With r2SCAN ΔSCF on r2SCAN+rVV10 geometries, we obtain for a surface Zn atom (bonded to 4 O; 2.6 Å below the adsorbate-free surface's top heavy atom) beside the adsorbed product of the step O-Si(OEt)3* + H2O → O-Si(OH)(OEt)2* + EtOH (earlier: Si(OEt)4 binds at O-H and loses OEt as EtOH) on am-InGaZnO4 with a surface OH concentration of 6.9 per nm² (at a coverage of 0.86/nm²) (remark: its lab check passed, but had no case like this; one small patch, and a learned potential made the glass; the surface is metastable, as it has a lower form; its calibration, in a metal, may not carry over; the product may have lower forms) a BE(Zn 2p3/2) relative to E_vac of the surface prior to adsorption (single-line experimental calibration) of 1025.94 eV. Calculations on a surface Zn atom (bonded to 2 F and O, and to Cl of the adsorbate; 1.4 Å below the adsorbate-free surface's top heavy atom) beside intact adsorbed HfCl4 on fluorinated ZnO(10-10) (wurtzite) with F at 11.9 per nm² (at a coverage of 0.75/nm²) with HSE06 ΔSCF on r2SCAN+rVV10 geometries (remark: its lab check passed, but had no case like this; the surface is metastable, as it has a lower form; its calibration, in a metal, may not carry over; at best metastable, as a reacted form is lower; a bond of the surface opens) yield a BE(Zn 2p3/2) relative to E_vac of the surface prior to adsorption (single-line experimental calibration) of 1029.40 eV. Calculations on a surface Zn atom (bonded to 3 S, and to O of the adsorbate; 0.3 Å below the adsorbate-free surface's top heavy atom) beside intact adsorbed acetylacetone (enol) on bare zinc-blende ZnS(110) (at a coverage of 0.82/nm²) with r2SCAN ΔSCF on r2SCAN+rVV10 geometries (remark: its lab check passed, but had no case like this; its calibration, in a metal, may not carry over) yield a BE(Zn 2p3/2) relative to E_vac of the surface prior to adsorption (single-line experimental calibration) of 1027.26 eV.